Simulation summary

gas-phase reaction BCl2(NHiPr) → BHCl2 + HN=CMe2 / ωB97M(2)//PBE0-D3(BJ) (remark: not checked against measurements) / activation enthalpy at 298 K (one step): 224.9 kJ/mol
theta-CuAl2 (I4/mcm, tetragonal), phosphorus substituting for aluminum / RPBE (remark: not checked against measurements) / lowest principal value of the elastic dipole (positive if it expands the crystal): -3.2 eV / middle principal value of the elastic dipole (positive if it expands the crystal): -2.0 eV / highest principal value of the elastic dipole (positive if it expands the crystal): 1.0 eV
Ge(100)-(2×1), with one H on each dimer atom, inhibitor layer of (dimethylamino)trimethylsilane (bound by SiMe3(NMe2) + H* → SiC3H9* + C2H7N), 1.28 nm² cell / ωB97M-V//r²SCAN+rVV10 (remark: r2SCAN+rVV10 missed its lab check on layers' densities and losses; the full layer is unfavourable at 200 °C and 100 Pa; this layer may not form) / reaction energy per added molecule (from 2.3 to 3.1 per nm²): 0.33 eV / reaction energy per added molecule (from 3.1 to 3.9 per nm²): 2.46 eV
one Si atom on free-standing graphene with a divacancy / HSE06-D3(BJ) on r²SCAN+rVV10 geometries (remark: r2SCAN+rVV10 missed the one such barrier measured; only between two bound sites, not for getting free; partly strain, at r2SCAN+rVV10's lattice constant) / barrier to pass through the sheet from its deepest site: 5.95 eV
amorphous SiO2 on amorphous InGaZnO4, O atom (bonded to 1 Si at 1.64 Å and 2 In at 2.07 to 2.15 Å; at the interface) in a stack / HSE06 ΔSCF (remark: atoms' shifts narrowly missed their lab check; one small model of the interface) / core-level O 1s binding-energy shift (relative to the mean line inside the amorphous InGaZnO4): 1.06 eV
scandium substituted for aluminum at the coincidence interface of Al3Sc(111) and oxygen-terminated alpha-quartz SiO2(0001), 0.87 nm² per antisite atom, 3:4 surface unit cells, rotation angle 30°, misfit strains of 1.7% and 1.7% taken up by SiO2 / PBEsol (remark: the same calculation in r2SCAN missed its lab check; an idealized interface, with no sites tried inside the SiO2; the partner has distorted; a lower structure may exist; the conductor would break within itself first; the fracture surfaces are metastable; the bare oxygen-rich face may have a lower form) / Rice-Wang change in the work of separation per antisite atom (negative if embrittling) (antisite atom on the Al3Sc fracture surface): 1.10 eV
wurtzite BeO, molybdenum in an interstitial position / DD-RSH-CAM (remark: a lower state may be missing; a further charge may be stable; this method missed its lab check) / lowest stable charge: -4 e
amorphous SiO2 structure of typical density obtained via bond-switching moves, one Ne atom, transition state with closest guest–host pair Ne···O at 2.59 Å, in one cell's bottleneck centred 2.52 Å from the nearest atom of the glass without the guest / r²SCAN+rVV10 (remark: the glass is a bond-switching model) / harmonic wavenumber of the guest with the glass held still (highest mode): 190 cm-1 / harmonic wavenumber of the guest with the glass held still (2nd highest mode): 60 cm-1
gas-phase dissociative electron attachment e⁻ + ZnCl(OiPr) → Zn(OiPr)⁻ + Cl / ωB97M-V//ωB97X-D3(BJ) (remark: not checked against measurements) / thermochemical threshold energy at 0 K: 2.77 eV
the reaction AlHCl* → AlCl* + H* on Co(0001) / harmonic transition-state theory on rev-vdW-DF2 (remark: this method missed its lab check on barriers; the saddle is mainly another motion than the bond's breaking) / log10 of the forward rate constant in s⁻¹ (200 °C): 10.5 / log10 of the forward rate constant in s⁻¹ (300 °C): 10.9 / log10 of the forward rate constant in s⁻¹ (400 °C): 11.1 / log10 of the backward rate constant in s⁻¹ (300 °C, per site at unit coverages): 4.0
amorphous Si3N4 with 4.3 NH2 and 4.3 NH per nm², etch step (*N)SiF3 + H2O(g) → *NH + SiF3(OH)(g) (H2O breaking the last Si-N back bond; once the site has reacted with 2 HF; the site also has a dative bond to *NH2), at the Si that starts bonded to F at 1.61, F at 1.61, F at 1.63, N at 1.73 and N at 2.15 Å, whose 1.73 Å bond breaks, 1.16 nm² cell / HSE06-D3(BJ)//r²SCAN+rVV10 with a ωB97M-V cluster correction (remark: not checked against measurements; one patch of a glass that a learned potential made; one site of one small amorphous model; the surface is metastable, as it has a lower form) / adsorption energy before reaction (negative if bound): -0.40 eV
2H-WSe2 (P6_3/mmc, hexagonal), carbon substituting for selenium / r²SCAN+rVV10 / Bader charge of the C atom (defect charge 0): -1.11 e / Bader charge of the C atom (defect charge -1): -1.16 e
amorphous SiOC (9 at.% C, no H, modeled as Si42C10O64), one H2 molecule, in the ring of 12 Si, 1 C and 11 O forming one cell's limiting constriction, whose centre lies 2.84 Å from the nearest atom of the undistorted network, shortest contact 2.49 Å for H···O / rev-vdW-DF2 on r²SCAN+rVV10 geometries (remark: not checked against measurements; the glass is a bond-switching model) / barrier to permeation (highest point of the easiest path through the glass, relative to the free gas): -0.06 eV / barrier to diffusion (highest point of the easiest path through the glass, relative to the lowest site): 0.07 eV
gaseous Cu(PH3), name: (phosphine)copper / ωB97M-V without VV10//ωB97X-D3(BJ) (remark: not checked against measurements) / mean static electronic polarizability: 13.6 Å³
amorphous In-Ga-Zn oxide (In:Ga:Zn = 1:3:6), H atom (neighbours Zn at 1.67 Å (which has 3 O), In at 2.32 Å (5 O); nearest O at 2.72 and 2.74 Å) at an O vacancy holding one H (charge 0; as H on metal; the missing O was bonded to 1 In, 2 Ga and 1 Zn; nearest metals Ga at 1.7 Å, Ga at 1.9 Å, Zn at 1.9 Å, In at 2.6 Å and Ga at 3.2 Å) / r2SCAN (remark: not checked against measurements; a learned potential made the glass; this form is never the stable one in HSE06) / isotropic ¹H hyperfine coupling: 231 MHz / principal ¹H hyperfine value (smallest in size): 226 MHz / principal ¹H hyperfine value (middle in size): 228 MHz / principal ¹H hyperfine value (largest in size): 239 MHz
wurtzite AlN with Si on 6.25% of the cation sites and compensating vacancies on 2.08% of the cation sites, (0001) film at -3% biaxial strain, one quasi-random Al44Si3N48 cell / HSE06 on r²SCAN+rVV10 geometries (remark: this method missed its lab check) / calculated band gap (counting any defect levels): 4.16 eV
O_i in a-In-Zn-O (In:Zn = 1:5), averaged over sites / HSE06 (relaxed in HSE06) (remark: a learned potential made the glass; not checked against measurements, and a related check on crystals missed) / transition level below conduction band (0/-1): 0.32 eV / transition level below conduction band (-1/-2): 1.11 eV / transition level above valence band (0/-2): 1.33 eV / transition level above valence band (0/-1): 1.75 eV / transition level above valence band (-1/-2): 0.94 eV
gaseous Ta(NH2)2, name: diamidotantalum / binary-encounter-Bethe (BEB) theory on Hartree-Fock orbitals with an ωB97M-V threshold (remark: not checked against measurements; Hartree-Fock's electronic state may differ from DFT's) / total electron-impact ionization cross section at 50 eV: 10.7 Å² / total electron-impact ionization cross section at 70 eV: 11.0 Å² / total electron-impact ionization cross section at 100 eV: 10.5 Å² / total electron-impact ionization cross section at 200 eV: 8.20 Å² / total electron-impact ionization cross section at 500 eV: 4.78 Å² / total electron-impact ionization cross section at 1000 eV: 2.89 Å²
amorphous 1:3:2 indium-gallium-zinc oxide, O atom (bonded to 1 In, 1 Ga and 2 Zn; 3.08 Å from the defect) at interstitial H (charge -1; as a hydroxyl; nearest metals Zn at 2.3 Å, Ga at 2.4 Å, Ga at 2.4 Å, In at 2.8 Å and In at 3.2 Å) / r2SCAN (remark: not checked against measurements; a learned potential made the glass; metals trap two of the electrons, and in HSE06 such forms are almost never as stable as charge +1; includes a lasting rearrangement of the glass; without the cell's charged background, about 0.2 eV higher per unit of positive charge; with the core hole its sign may differ) / initial-state O 1s binding-energy shift (relative to its element's mean in the defect-free film): 0.42 eV / initial-state O 1s binding-energy shift (relative to the same atom without the defect): 0.07 eV
O at the coincidence interface of Ir(111) with TiN(001), one solute atom per 1.02 nm², matched at 16:11 surface cells, rotated by 4.3°, TiN strained by 3.6% and 0.3% / PBEsol (remark: the same calculation in r2SCAN missed its lab check; an idealized interface, with no sites tried inside the TiN) / Rice-Wang change in the work of separation per solute atom (negative if embrittling) (solute on the TiN fracture surface): -2.09 eV
rutile SnO2 (P4_2/mnm, tetragonal), gadolinium substituting for tin / DD-RSH-CAM (remark: a lower state may be missing; this method missed its lab check on levels) / emission width at 300 K (electron capture at charge 0): 0.70 eV
H interstitial in an Ru(0001)-electroded amorphous Al2O3 stack, at interface 1, 1.1 Å away from the last atomic plane of the electrode, 10.5×10¹³ cm⁻² / PBEsol (remark: one site in one model; not checked against measurements) / formation energy at the electrode's Fermi level (against H2 molecules): -0.81 eV
amorphous Ga-Zn mixed oxide with a molar Ga-to-Zn ratio of 2:1, Ga atom (bonded to 5 O; to 4 O without the defect; 2.67 Å from the defect) at interstitial H (charge +1; as a hydroxyl; nearest metals Zn at 2.2 Å, Zn at 2.4 Å, Zn at 2.5 Å, Ga at 2.7 Å and Zn at 2.9 Å) / HSE06 on r²SCAN geometries (remark: such values missed their lab check; a learned potential made the glass) / quadrupole coupling C_Q of ⁷¹Ga: 14.8 MHz
t-Hf0.5Zr0.5O2 (space group P42/nmc) co-doped with 12.5% La and 6.25% Si on cation sites plus 3.12% compensating V_O per O site, stress-free, Hf13Zr13La4Si2O62 SQS supercell, one configuration / HSE06 (remark: the same calculation in r2SCAN+rVV10 missed its lab check; the tetragonal cell is distorted, and is tetragonal only on average) / mean static permittivity (at fixed strain): 26.5 / lowest principal static permittivity (at fixed strain): 24.5 / middle principal static permittivity (at fixed strain): 26.8 / highest principal static permittivity (at fixed strain): 28.2